| crystal | system | method | remark | O 1s core ionization energy (relative to the vacuum level of the surface with no adsorbate, calibrated using one experimental peak) [eV] | XPS chemical shift of O 1s from the substrate component [eV] | final-state term of ΔE_B(O 1s) relative to the substrate peak [eV] |
|---|---|---|---|---|---|---|
| adsorbate-free wurtzite-type ZnO(10-10) | surface O atom (bonded to 2 Zn, and to W of the adsorbate; 0.3 Å above the adsorbate-free surface's top heavy atom) beside the adsorbed product of the step WF6 → WF5* + F*, adsorbed at a surface density of 0.75 × 10¹⁴ per cm² | r²SCAN ΔSCF on r²SCAN+rVV10 geometries | its lab check passed, but had no case like this; the product may have lower forms; less sure, as electrons probably drifted into a level that the hole pulls down | 537.10 | 1.63 | 0.20 |